Simulation summary

GW (G₀W₀@r2SCAN) run on Sn2SeTe, sheet finished: calculated energy band gap = 0.90 eV
PBEsol+SOC run on Ni2 Si3 V1 in P-4m2 finished: calculated energy band gap = 0.00 eV
PBEsol run on Cl6 Li2 Mn1 Pb1 in P-1, all spins aligned parallel finished: average volume per atom = 23.3 Å3/atom
PBEsol run on Cs2TeO4 in I4/mmm finished: bulk modulus B0 = 42 GPa
r2SCAN run on Ca1 Fe1 Si2 in Cmcm finished: enthalpy of formation = -0.31 eV per atom
SOGGA run on Ga10 La2 Ru1 in I4/mmm finished: density of states N(E) averaged over approximately EF ± 0.4 eV = 0.362 states/eV per atom
HSE06 run on Al6 Si5 in R-3c, at a pressure of 15 GPa finished: ΔV/V = -12.82 %
PBEsol run on Zr4AgIn3 in P4/mmm finished: bulk modulus B0 = 108 GPa